First-principles data

| Formula | Space group | System | Method | Remark | Result |
|---|---|---|---|---|---|
| carbon interstitial (C_i) in the vicinity of the Al2O3–4H-SiC(0001) interface | - | 2.8 Å into the amorphous Al2O3 from interface 1, the Si face, (0001), of 4H-SiC against Al2O3, bonded to 1 Al + 2 O at charge +2, bonded to 2 Al + 1 H + 1 O at charge -2 | HSE06 | one site in one model; its rebonding leaves an atom further out short of a bond; the defect moves or rebonds away from this site; its depth differs with its charge; this method missed its lab check; includes rebonding | mass-weighted structural difference between the equilibrium geometries in charge states +2 and 0 10.6 amu^½ Å |
| Si-H bond oxidation by H2O2 in aqueous solution (Si cluster model SiH(SiH3)2-H) | - | explicit solvation by 4 extra waters, 1 molar etchant, oxidation in more than one elementary step | PBE0-D3(BJ)/SMD//B3LYP-D4 | this method missed its lab check | overall free-energy barrier ΔG‡ (25 °C, largest climb from the reactants or any earlier minimum) 129.6 kJ/mol; log₁₀(k_TST/s⁻¹) per bond (25 °C, [etchant] = 1 M) -9.9 |
| HCOOH on Ge(100)-(2×1) with each dimer atom capped by a single Cl | - | associative (non-dissociative) adsorption at 0.78 nm⁻² | r²SCAN+rVV10 | not checked against measurements | adsorption energy E_ads (negative = exothermic) -0.53 eV |
| gaseous Mg(NCO)2 | - | name: bis(isocyanato)magnesium | PBE0-D3(BJ)//ωB97X-D3(BJ) | not checked against measurements; this method's vertical and adiabatic electronic energies are in an impossible order, so at least one is poor | VIE 10.16 eV; adiabatic IP 10.22 eV |
| Ti3SiC2 | P63/mmc | interstitial H, most stable site, H next to 2 Ti and 3 Si, H taken from H2 gas | r2SCAN | not checked against measurements | solution energy without ZPE correction 0.39 eV; zero-point-corrected energy of solution ΔE_sol 0.38 eV |
| monoclinic hafnium oxide | - | Fe_i, total magnetic moment 4 μB for q = +2 and 3 μB for q = +1 | DD-r²SCAN | - | double donor level (2+/+) above Ev 4.09 eV; double donor level (2+/+) below Ec 2.49 eV |
| amorphous 3:2:1 indium-gallium-zinc oxide | - | Ga atom (bonded to 5 O at 1.87 to 1.99 Å), defect-free, melt-quenched sample 8 | HSE06 on r²SCAN geometries | such values missed their lab check; a learned potential made the glass | ⁷¹Ga NMR quadrupolar coupling parameter C_Q -14.3 MHz |
| h-boron nitride | - | C_B–O_N pair, at the measured lattice, charge 0, atom: B with 1 O at 1.39 Å and 2 N at 1.44 to 1.46 Å, 1.4 Å from the defect | r²SCAN ΔSCF | such values missed their lab check, which had only other elements | B 1s core-level shift relative to the perfect crystal 0.88 eV; initial-state contribution to the B 1s core-level shift relative to the perfect crystal 0.74 eV; core-hole screening component of the boron 1s XPS chemical shift vs. the defect-free crystal 0.14 eV |
| bare rutile TiO2(110) | - | ordered monolayer of the carboxylic acid C13H10O2 (R-COOH → RCOO* + H*, R = biphenyl-4-yl, H* on a surface anion), 5.23 molecules per nm², 2 per cell | optB88-vdW on rev-vdW-DF2 geometries | this kind of calculation missed its lab check; sensitive to the slab's thickness; such changes were mostly too negative; not every molecule is bonded to the surface; protons moved, so the layer isn't quite the equation's product | surface-dipole contribution to the work function change on coating (vacuum-level step, no band bending) -2.51 eV |
| tin cluster (n = 6) on a bare RuO2(110) substrate | - | energetically preferred flat adsorption geometry | PBEsol | the slab's magnetism may be an artefact; the flat form isn't level | minimum intra-cluster Sn-Sn bond length 3.01 Å; shortest distance to a surface O atom 2.05 Å; Bader charge transfer from the cluster to the support (positive when the cluster loses electrons) 3.73 e; net Hirshfeld spin moment of the cluster 0.0 μB; metal–support adhesion energy of the whole cluster, with the free cluster held in its adsorbed shape (positive if bound) 10.06 eV |
| zinc-blende Si0.5Ge0.5 | - | Hg_Si, an ordered alloy, charge +1, spin 3/2, about Td symmetry, nucleus: Si with 4 Ge at 2.40 Å, 6.8 Å from the atom with the most spin, mean of 12 alike, the higher in isotropic coupling's size of 2 such | r²SCAN on HSE06 geometries | the ground state is unsure; probably depends on the cell's size; sensitive to the k-mesh; the isotropic part lacks core polarization | A_iso(²⁹Si) 0.81 MHz; anisotropic part b of the silicon-29 hyperfine interaction (where A∥ = a + 2b) -0.20 MHz |
| polar orthorhombic (Pca21) ZrO2 with Ce on 6.25% of the cation sites | - | in-plane lattice fixed to the polar phase's (001) plane at +3% biaxial strain, most stable orientation of this phase, one Zr30Ce2O64 special quasirandom structure | r2SCAN | not checked against measurements | theoretical bandgap (counting any defect levels) 2.2 eV |
| amorphous In-Ga oxide (In:Ga = 1:2) | - | O atom (bonded to 1 In and 2 Ga; to 2 In and 2 Ga without the defect; 2.96 Å from the defect) at an O vacancy holding one H (charge -1; as H on metal; the missing O was bonded to 3 Ga; nearest metals Ga at 1.6 Å, Ga at 2.1 Å, Ga at 2.9 Å, In at 3.1 Å and In at 3.4 Å) | r2SCAN | not checked against measurements; a learned potential made the glass; metals trap two of the electrons, and in HSE06 such forms are almost never as stable as charge +1; includes a lasting rearrangement of the glass; without the cell's charged background, about 0.2 eV higher per unit of positive charge; with the core hole its sign may differ | O 1s BE shift (initial state only) vs. mean O BE of the defect-free film 0.29 eV; initial-state ΔBE(O 1s) vs. the same atom without the defect -0.61 eV |
| amorphous 2:1:1 indium-gallium-zinc oxide | - | In atom (bonded to 6 O; 3.79 Å from the defect) at an O vacancy holding one H (charge -1; as H on metal; the missing O was bonded to 1 In, 1 Ga and 1 Zn; nearest metals Ga at 1.5 Å, In at 1.9 Å, Zn at 2.4 Å, Ga at 3.4 Å and Ga at 3.6 Å) | LAK on r²SCAN geometries | such values missed their lab check, which had only other elements; a learned potential made the glass; it may ionize in a larger cell; metals trap two of the electrons, and in HSE06 such forms are almost never as stable as charge +1 | ¹¹⁵In C_Q 114 MHz |
| MgZnO2 (Pmc21) with Hf on 3.12% of the Zn sites (6.6×10²⁰ cm⁻³) | - | ordered alloy, periodic array of neutral dopants, at the undoped r2SCAN lattice, no spin-orbit coupling | LAK on r²SCAN geometries | not checked against measurements | theoretical average position of the impurity-derived gap band with respect to the valence band top 3.00 eV; theoretical E_min − E_VBM for the impurity band in the gap 2.63 eV; theoretical in-gap impurity band maximum above the valence band edge 3.10 eV; degree of filling of the impurity band in the forbidden gap 100 %; Hf contribution to the impurity band in the band gap 2 %; combined contribution of the sites adjacent to the Hf dopant to the in-gap defect band 1 % |
| ordered Hf0.5Zr0.5O2 | P-1 | Y_Zr, ordered phase of the alloy | HSE06 | the host's gap may be too narrow; not checked against measurements | transition level (+/−) above Ev 0.87 eV; transition level (+/−) below Ec 4.58 eV |
| Au at the Σ11 (113)[1-10] symmetric tilt grain boundary in fcc Cu | - | one solute atom per 0.85 nm² | RPBE | only its sign in r2SCAN was checked against measurements | Rice-Wang strengthening energy per solute atom (positive = strengthening, negative = embrittling), solute in its most stable site on either fracture surface -0.35 eV |
| additional C atom in a-Al60Ti40 | - | average over simulation cells | r2SCAN | not checked against measurements; a learned potential made the glass | ZPE correction to ED -0.03 eV |
| β-Si3N4(0001) with 6.0 NH2 and 6.0 NH per nm² | - | etch step (*N)2(*NH)Si(SH) + HF(g) → (*N)2(*NH)SiF + H2S(g) (HF replacing SH), 1.50 nm² cell | HSE06-D3(BJ)//r²SCAN+rVV10 | not checked against measurements | pre-reaction adsorption energy (negative = favorable) -0.68 eV |
| amorphous In-Ga-Zn oxide (In:Ga:Zn = 5:1:6) | - | O atom (bonded to 2 In and 2 Zn; 3.56 Å from the defect) at interstitial H (charge +1; as a hydroxyl; nearest metals Ga at 2.4 Å, In at 2.6 Å, Zn at 2.9 Å, In at 3.1 Å and In at 3.2 Å) | LAK on r²SCAN geometries | such values missed their lab check; a learned potential made the glass | ¹⁷O C_Q -2.67 MHz |
| amorphous 1:4:1 indium-gallium-zinc oxide | - | Ga atom (bonded to 4 O and 1 H; to 5 O without the defect; 1.82 Å from the defect) at an O vacancy holding two H (charge +2; as one H on metal and a hydroxyl; the missing O was bonded to 3 Ga and 1 Zn; nearest metals Ga at 1.8 Å, Ga at 2.0 Å, Ga at 2.4 Å, Zn at 2.7 Å and Ga at 3.5 Å) | LAK on r²SCAN geometries | such values missed their lab check; a learned potential made the glass | ⁷¹Ga NMR quadrupolar coupling parameter C_Q 8.4 MHz |
| gaseous MoCpCl(CO) | - | name: carbonylchloro(cyclopentadienyl)molybdenum | CCSD(T)//ωB97X-D3(BJ) | not checked against measurements; a ground state's spin is unsure | adiabatic IP 6.89 eV |
| cubic PtAl | P213 | freestanding 1.22-nm-thick (100)-oriented thin film, ordered adsorption of 4.2 F atoms per nm² on the upper surface of a film 10 atomic layers thick, both surfaces ending in Al/Pt and cut 0.92 Å above the next Al/Pt layer, current flow at 300 K along the in-plane <100> direction that conducts better | PBEsol on rescaled r²SCAN geometries | not checked against measurements | ballistic conductance per unit width 4.24 G₀/nm; G_ballistic/A 0.270 ×10¹⁵ S/m²; ballistic conductance per unit area relative to bulk 1.29; σ/σ_bulk (same constant τ) 1.17; ballistic conductance relative to the clean film along the same crystal direction 0.848 |
| glassy Ga2O3 | - | O atom (bonded to 3 Ga at 1.85 to 1.89 Å) (the higher in coupling of 2 such), defect-free, melt-quenched sample 8 | r2SCAN | such values missed their lab check; a learned potential made the glass | ¹⁷O C_Q 6.38 MHz; ηQ 0.31 |
| amorphous In2O3 | - | In atom (bonded to 6 O at 2.13 to 2.25 Å), defect-free, quenched sample 6 | r2SCAN | such values missed their lab check, which had only other elements; a learned potential made the glass | ¹¹⁵In C_Q -156 MHz; ηQ 0.33 |
| amorphous 1:3:6 indium-gallium-zinc oxide | - | Zn atom (bonded to 3 O and 1 H; to 4 O without the defect; 1.77 Å from the defect) at an O vacancy holding one H (charge +1; as H on metal; the missing O was bonded to 1 Ga and 3 Zn; nearest metals Ga at 1.7 Å, Zn at 2.0 Å, Zn at 2.1 Å, Zn at 2.6 Å and Zn at 3.4 Å) | HSE06 on r²SCAN geometries | such values missed their lab check; a learned potential made the glass; the sign means little, as η is near 1 | ⁶⁷Zn NQCC (C_Q) -27.8 MHz |
| amorphous In-Ga mixed oxide with a molar In-to-Ga ratio of 1:5 | - | O atom (neighbours Ga at 1.87 Å (which has 4 O), Ga at 1.89 Å (4 O), In at 2.17 Å (4 O); 6.4 Å from the defect) at an O vacancy holding one H (charge 0; as H on metal; the missing O was bonded to 1 In and 2 Ga; nearest metals Ga at 1.9 Å, In at 2.2 Å, Ga at 2.3 Å, Ga at 3.1 Å and Ga at 3.5 Å) | r2SCAN | not checked against measurements; a learned potential made the glass; this form is never the stable one in HSE06 | isotropic component of the ¹⁷O hyperfine tensor -65.9 MHz; smallest-magnitude ¹⁷O A-tensor principal component -56.4 MHz; ¹⁷O hyperfine principal value (intermediate in magnitude) -56.7 MHz; ¹⁷O hyperfine coupling Azz (largest-magnitude principal value) -84.5 MHz |
| amorphous In-Ga-Zn oxide (In:Ga:Zn = 2:1:2) | - | O atom (bonded to 2 In and 2 Zn; 2.67 Å from the defect) at an O vacancy holding two H (charge +2; as one H on metal and a hydroxyl; the missing O was bonded to 2 In and 1 Zn; nearest metals In at 1.8 Å, Zn at 2.5 Å, Zn at 2.7 Å, In at 2.8 Å and Zn at 3.2 Å) | LAK on r²SCAN geometries | such values missed their lab check; a learned potential made the glass; the structure isn't a minimum in HSE06; includes a lasting rearrangement of the glass | ¹⁷O C_Q 2.33 MHz |
| the reaction ZrBr4* → ZrBr3* + Br* on Al-terminated D023-ZrAl3(110) | - | - | harmonic transition-state theory on RPBE//rev-vdW-DF2 | - | lg(k_fwd/s⁻¹) at 200 °C 6.4; lg(k_fwd/s⁻¹) at 300 °C 7.6; lg(k_fwd/s⁻¹) at 400 °C 8.4; common logarithm of the rate constant of the back reaction in s⁻¹ per site, at 300 °C and unit coverages 8.4; log10 of the reactive sticking coefficient at 300 °C -0.7 |
| diamond cubic silicon | - | Pt_Si–Te_Si pair, charge +1, spin 1/2, about Cs symmetry, nucleus: Si with 4 Si at 2.35 to 2.37 Å, 5.97 Å from the atom with the most spin, mean of 2 alike | r²SCAN on HSE06 geometries | - | Voronoi spin population of the atom 0.022 electrons |
| hexagonal Ti2AlC | P63/mmc | Y_Ti | PBEsol on r²SCAN geometries | not checked against measurements | solution energy of Y relative to bulk Y and bulk Ti 1.91 eV |
| the reaction H2* → 2 H* on Ir(211) precovered with 2.2 (EtCp) per nm² | - | 1.82 nm² cell | harmonic transition-state theory on optB88-vdW//rev-vdW-DF2 | the same calculation in rev-vdW-DF2 missed its lab check on clean surfaces' barriers; the saddle is mainly another motion than the bond's breaking | lg(k_fwd/s⁻¹) at 200 °C 10.2; lg(k_fwd/s⁻¹) at 300 °C 10.4; lg(k_fwd/s⁻¹) at 400 °C 10.5; common logarithm of the rate constant of the back reaction in s⁻¹ per site, at 300 °C and unit coverages 2.6 |